Simulation summary

Calculations on the second transition state in the aqueous cleavage of the Si-N bond of Si(NHSiH3)(OH)2-NHSiH3 (a cluster model of silicon nitride) by two HF (3 further explicit waters, etchant at 1 mol/L, its parts already together, associative path; at this point: Si-N breaks) with B3LYP-D4/C-PCM yield a Si–N distance to the leaving group of 2.639 Å and an unsigned wavenumber of the imaginary mode of 132 1/cm.

With B3LYP-D4/C-PCM, we obtain for the eighth transition state in the aqueous cleavage of the Si-N bond of SiF2-NH in the ring SiF2NH(SiH2NH)3 (a cluster model of silicon nitride) by water (helped by H3PO4) (3 further explicit waters, etchant at 1 mol/L, associative path; at this point: H transfer) a Si–N distance to the leaving group of 1.849 Å and an unsigned wavenumber of the imaginary mode of 967 1/cm.

With ωB97X-D3(BJ), we obtain for Si(CH3)2(NH2)2 + NH3 → Si(CH3)(NH2)3 + CH4 (gas-phase protonolysis) a d(Si–N) of the new bond in the first product of 1.72 Å, a BO_Mayer(Si–N) of the new bond in product 1 of 1.21, a Si Hirshfeld charge (first product) of 0.45 e, a H–C internuclear separation for the new bond in the second-listed product of 1.10 Å and a BO_Mayer(H–C) of the new bond in product 2 of 1.00.

With ωB97X-D3(BJ), we obtain for the transition state of the gas-phase ligand exchange Sc(Me-amd)Cp2 + Si2H6 → ScHCp2 + CH3NC(CH3)N(CH3)SiH2SiH3 (singlet path, step 2 of 2; Me-amd: N,N'-dimethylacetamidinate) a Si-N bond distance (bond that forms during the reaction) of 1.95 Å and a MBO of the Si–N bond that forms in the reaction of 0.64.

With ωB97X-D3(BJ), we obtain for the gas-phase protolysis SiF2(NH2)2 + NH3 → SiF(NH2)3 + HF a d(Si–N) of the new bond in the first product of 1.71 Å, a BO_Mayer(Si–N) of the new bond in product 1 of 1.20, a Si Hirshfeld charge (first product) of 0.50 e, a H–F internuclear separation for the new bond in the second-listed product of 0.93 Å and a BO_Mayer(H–F) of the new bond in product 2 of 0.97.

With B3LYP-D4/C-PCM, we obtain for the first transition state in the aqueous cleavage of the Si-N bond of Si(NH2)2F-N(SiH3)2 (a cluster model of silicon nitride) by water (helped by NH3) (3 further explicit waters, etchant at 1 mol/L, associative path; at this point: Si-O forms) a Si–N distance to the leaving group of 1.727 Å, an unsigned wavenumber of the imaginary mode of 48 1/cm, an incipient Si–O bond length of 2.756 Å and an angle between the incoming and leaving groups at the reaction center of 81 °.

Calculations on the fourth transition state in the aqueous cleavage of the Si-N bond of SiF3-NHSiH3 (a cluster model of silicon nitride) by HF (4 further explicit waters, etchant at 1 mol/L, associative path; at this point: Si-N breaks and H transfer) with B3LYP-D4/C-PCM yield a Si–N distance to the leaving group of 3.164 Å and an unsigned wavenumber of the imaginary mode of 62 1/cm.

Calculations on the third transition state in the aqueous cleavage of the Si-N bond of Si(SiH3)2(NH2)-NHSiH3 (a cluster model of silicon-rich nitride) by water (3 further explicit waters, in pure water, associative path; at this point: Si-N breaks and H transfer) with B3LYP-D4/C-PCM yield a Si–N distance to the leaving group of 2.417 Å and an unsigned wavenumber of the imaginary mode of 87 1/cm.